Calculated properties

hybrid DFT (HSE06) gives Ti on Mg's site in MgO (Fm-3m) (charge +1, spin 1/2, about D4h symmetry, nucleus: O with 1 Ti at 2.01 Å and 5 Mg at 2.14 to 2.21 Å, 2.01 Å from the atom with the most spin, mean of 2 alike) a Fermi contact hyperfine coupling a_iso of ¹⁷O of 2.21 MHz, an anisotropic ¹⁷O hyperfine coupling constant b (A∥ = a + 2b) of -0.37 MHz, a ¹⁷O quadrupolar coupling constant C_Q of -0.17 MHz, an EFG asymmetry parameter η of 0.00, a spin density integrated over the atom's Voronoi cell of -0.006 electrons and an atomic p spin population ρ_p (PAW sphere) of -0.010 electrons.
r²SCAN+rVV10 gives the reaction O-H* + O-GaMe2* → (O)2GaMe* + CH4 (later ligand exchange; following O-H* + GaMe3 → O-GaMe2* + CH4; the grafted Ga is bonded to one O and one OH of the surface) on hydroxylated m-HfO₂(1̄11) slab carrying 2.3 terminal OH and 2.3 bridging OH groups per square nanometre (periodic cell with a 1.31 nm² cross section) a highest occupied level of the slab relative to the vacuum level before the reaction of -6.58 eV, a slab LUMO energy relative to vacuum before the reaction step of -2.08 eV and a change in the supercell dipole moment along the outward surface normal from the pre-reaction surface to the TS of 0.13 e Å.
r²SCAN on HSE06 geometries gives an Al–B defect pair (AlC–BC) in diamond (carbon) (S = 1/2 center, net charge -1, symmetry ~C3v) an integrated spin density summed over all Al sites of 0.17 electrons, an integrated spin density summed over all B sites of 0.47 electrons and an integrated spin density summed over all C sites of 0.36 electrons.
B3LYP-D4/C-PCM gives the first transition state in the aqueous cleavage of the Si-H bond of SiH(SiH3)(OH)-H (a cluster model of silicon) by HF (3 further explicit waters, etchant at 1 mol/L, associative path; at this point: Si-F forms and 2 H transfers) a d(Si–H) for the bond to the leaving group of 1.486 Å, an absolute value of the imaginary frequency of 551 cm-1, a silicon–fluorine separation along the forming bond of 1.972 Å and a forming bond–leaving group bond angle of 87 deg.
DFT (r2SCAN) predicts that Se on As's site next to a vacancy of As in zinc-blende GaAs (F-43m) (net spin 1 μB at charge +1 and 0 μB at charge 0) (remark: one charge is never the lowest (negative U); such values missed their lab check) has a relaxation energy in charge state 0, from the equilibrium geometry of charge state +1 of 0.32 eV.
HISS gives interstitial O near the a-HfO₂/a-In₂O₃ interface (at a depth of 5.0 Å in amorphous In₂O₃ from interface 2, bonded to 2 In + 1 O for q = +2 and to 3 In for q = -2) (remark: one site in one model; includes a wider rearrangement of the stack; the defect moves or rebonds away from this site; not converged with the cell's size; the same calculation in HSE06 missed its lab check) an effective electron correlation energy, U_eff, of the defect in charge state -1 of -1.20 eV.
DFT (r2SCAN) predicts that boron diffusion along the Σ=5 (001) twist boundary of face-centred cubic Ir (remark: this method missed its lab check) has an activation energy Q for diffusion parallel to [1̄30], incl. any defect formation of 1.81 eV.
hybrid DFT (HSE06) predicts that a Mg–F defect pair (Mg_Ga–Fᵢ) in wurtzite gallium(III) nitride (charge -1, spin 1/2, about Cs symmetry, nucleus: Ga with 4 N at 1.95 to 1.96 Å, 2.7 Å from the atom with the most spin) has an e²qQ/h for ⁶⁹Ga of 4.99 MHz, an EFG asymmetry parameter η of 0.76, a spin density integrated over the atom's Voronoi cell of -0.001 electrons, a s-projected spin magnetization within the atom's PAW sphere of -0.002 electrons, an atomic p spin population ρ_p (PAW sphere) of -0.004 electrons and an atomic d spin population ρ_d (PAW sphere) of 0.002 electrons.